r2SCAN predicts that GaPdMo (P$\bar{6}$m2, no. 187) has a density of 10.08 g/cc, an average nearest-neighbor distance ⟨d$_{NN}$⟩ of 2.587 Å, a cell parameter a of 4.326 Å, a cell parameter along the c axis of 2.766 Å and an average Mo-site bond length (14 nearest neighbors) of 2.842 Å.
PET-OMat-S (machine-learned potential) gives Co$_{4}$PdPt (F$\bar{4}$3m, no. 216) a bulk elastic modulus of 169 GPa.
r2SCAN gives zinc telluride (P6$_{4}$22, no. 181) a lowest q = 0 optical phonon frequency ν$_{opt}$ (minus sign if imaginary) of 52.08 1/cm.
rMS-RPBEl gives Sr2PtO4 (Cmmm) a cell volume per atom of 17.4 Å^3/atom.
PBEsol gives CaBaLi$_{2}$As$_{2}$ (P$\bar{3}$m1, no. 164) a cell volume per atom of 23.1 Å^3/atom.
r2SCAN gives ZnHgAl (P4/nmm) a cell parameter a of 4.088 Å, a cell parameter along the c axis of 6.691 Å, a density of 8.702 g/cc, an average nearest-neighbor distance ⟨d$_{NN}$⟩ of 2.644 Å and an average nearest-neighbor distance around Hg (CN = 13) of 3.151 Å.
PBE0-1/3 predicts that Ga$_{3}$InTe$_{2}$S$_{2}$ (P3m1, no. 156) (at 6 GPa) has a theoretical smallest valence-to-conduction band gap at the same k-point of 1.908 eV.
DD-r²SCANH gives zinc-blende gallium(III) nitride (+3.6% shear strain between [110] and [001]) a theoretical smallest valence-to-conduction band gap at the same k-point of 3.189 eV. Experimentally, unstrained GaN (zincblende, F-43m) has a band gap of 3.3 eV (0 K).
PBEsol predicts that ZnMg$_{5}$Se$_{2}$Te$_{4}$ (P3m1, no. 156) (remark: without LO-TO splitting) has a maximum zone-center phonon frequency (no LO-TO splitting) of 315 1/cm.
MACE-MPA-0 (machine-learned potential) predicts that Pb$_{3}$La$_{6}$O$_{2}$ (I4/mmm, no. 139) has a bulk elastic modulus of 48 GPa.
r2SCAN predicts that Al$_{2}$PtFe (P4/mmm, no. 123) has a density of electronic states g(E) within roughly 0.2 eV on either side of the Fermi level of 0.205 states/eV per atom and an average band velocity magnitude at E$_{F}$ of 6.153 10⁵ m/s.
r2SCAN gives BiLuRa$_{2}$O$_{6}$ (Fm$\bar{3}$m, no. 225) a conduction-band effective mass of 0.29 m_0.
r2SCAN gives Cd4S2SeTe (R3m) (+1.5% uniaxial strain along [1-100]) (remark: without LO-TO splitting) a maximum zone-center phonon frequency (no LO-TO splitting) of 286 1/cm.
HSE06 predicts that SrGe$_{4}$O$_{9}$ (C2, no. 5) has a theoretical smallest valence-to-conduction band gap at the same k-point of 5.037 eV, a shear modulus (VRH average) of 57.15 GPa, an E$_{Hill}$ of 148.8 GPa, a Poisson's ratio from the Hill-averaged bulk and shear moduli of 0.302, a longitudinal sound velocity v$_{l}$ (polycrystalline) of 6.390 km s⁻¹ and a polycrystalline transverse sound velocity of 3.405 km s⁻¹.
r²SCAN+SOC predicts that WTi$_{2}$ (I4/mmm, no. 139) (+3% biaxial strain in the (001) plane) has a density of electronic states g(E) within roughly 0.2 eV on either side of the Fermi level of 1.684 states/eV per atom, an average band velocity magnitude at E$_{F}$ of 2.421 10⁵ m/s, a strain energy E$_{s}$ of 14.70 meV/atom and a direction-averaged in-plane stress σ$_{ip}$ (positive for tension) of 3.904 GPa.
GW (G0W0 from PBEsol) predicts that ZnMg$_{4}$Se$_{5}$ (R$\bar{3}$m, no. 166) has a theoretical band-gap energy of 1.83 eV.
PBEsol gives wurtzite InN (P63mc) (+1.8% shear strain between [1-100] and [11-20]) a strain energy E$_{s}$ of 0.821 meV/atom and a σ$_{shear}$ of 0.958 GPa.
r2SCAN predicts that TlRb$_{2}$PO$_{4}$ (Imm2, no. 44) has a cell parameter a of 5.825 Å, a unit-cell edge length b of 8.320 Å, a cell parameter along the c axis of 6.246 Å, a density of 5.159 g/cc and an average nearest-neighbor distance ⟨d$_{NN}$⟩ of 1.974 Å.
HSE12+SOC gives In3Al2P3Sb2 (R3m) a theoretical band-gap energy of 0.22 eV.
MACE-MPA-0 (machine-learned potential) gives Zn$_{2}$CaK$_{2}$Te$_{4}$ (C2/m, no. 12) a shear modulus (VRH average) of 9.40 GPa, an E$_{Hill}$ of 24.04 GPa, a Poisson's ratio from the Hill-averaged bulk and shear moduli of 0.278, a longitudinal sound velocity v$_{l}$ (polycrystalline) of 2.733 km s⁻¹, a polycrystalline transverse sound velocity of 1.515 km s⁻¹ and a θ$_{D}$ from the mean sound velocity of 154.8 K.
HLE16 predicts that MgPb$_{3}$SeTe$_{3}$ (Amm2, no. 38) has a hole effective mass (harmonic mean over directions) of 0.219 m_0.
r2SCAN gives Bi$_{2}$Pd$_{8}$PtNi (C2/m, no. 12) (at 4.5 GPa) a cell parameter a of 9.264 Å, a unit-cell edge length b of 8.472 Å, a cell parameter along the c axis of 4.871 Å, a density of 13.46 g/cc, an average nearest-neighbor distance ⟨d$_{NN}$⟩ of 2.762 Å and a shortest Ni nearest-neighbour distance of 2.756 Å.
SG4 gives Mg$_{3}$Pd$_{2}$ (P$\bar{3}$m1, no. 164) (remark: without LO-TO splitting) a maximum zone-center phonon frequency (no LO-TO splitting) of 292 1/cm.
MACE-MPA-0 (machine-learned potential) gives TiNbRu4Rh2Al4 (C2/m) a polycrystalline transverse sound velocity of 3.670 km s⁻¹ and a θ$_{D}$ from the mean sound velocity of 503.2 K.